Calculated properties

Compound & Symmetry & Functional & Result \\
\hline
Cu9Se8 & P1 & DFT-r2SCAN & nearest neighbours (Cu–Se) 2.33 Å \\
Zr4Rh & I4/m & DFT-r2SCAN & nearest neighbours (Zr–Rh) 2.85 Å \\
Pd2Au6Sn & P4_2/mnm & DFT-r2SCAN & nearest neighbours (Pd–Sn) 2.69 Å; nearest neighbours (Au–Au) 2.84 Å \\
C13H19NO7 & P2_1 & r²SCAN+rVV10 & nearest neighbours (H–O) 0.97 Å; nearest neighbours (C–H) 1.08 Å; nearest neighbours (C–O) 1.26 Å; nearest neighbours (C–N) 1.36 Å \\